r2SCAN meta-GGA gives NaHf$_{2}$Ta$_{4}$Bi$_{2}$ (I4/mmm) a magnetization M of 0.00 μB/atom.
r2SCAN+rVV10 predicts that LaBi$_{4}$CrV$_{5}$W$_{3}$O$_{32}$ (P1) has a magnetization M of 0.00 μB/atom.
HSE06 hybrid DFT gives BaAgP (P6$_{3}$/mmc) a calculated band gap E$_{g}$ of 0.74 eV.
r2SCAN+U gives La16Ni7GaO24F16 (P-1) a ΔE$_{f}$ of -3.37 eV atom⁻¹.
r2SCAN meta-GGA gives Hf12Si13 (P2/m) a shear modulus G of 95 GPa and a Young's modulus (Y) of 236 GPa.
r2SCAN meta-GGA predicts that Bi$_{2}$O$_{3}$ (C2) has a magnetization M of 0.00 μB/atom.
r2SCAN meta-GGA gives ordered Ga$_{0.5}$Al$_{0.5}$Sb (Pmm2) an atomic volume of 29.2 Å³ per atom.
r2SCAN+U predicts that MoTeO$_{6}$ (Pc) has a ΔE$_{f}$ of -1.46 eV atom⁻¹.
r2SCAN meta-GGA predicts that Sc$_{2}$Th$_{2}$CN$_{3}$ (R-3m) has a bulk modulus B of 165 GPa.
r2SCAN meta-GGA predicts that the (1 1 1) face of PdAg$_{7}$ (Fm-3m) (remark: on the PdAg3 side of (111), next to Ag and Pd) has a final-state energy for H$_{2}$ dissociation onto adjacent sites (r2SCAN) of -0.40 eV.
r2SCAN meta-GGA predicts that Zn2ZrO4 (R-3) has a ΔE$_{f}$ of -2.39 eV atom⁻¹.
HSE06 hybrid DFT gives KY3Hf4Sb2Te2O24 (P-3) a calculated E$_{g}$^dir of 5.16 eV.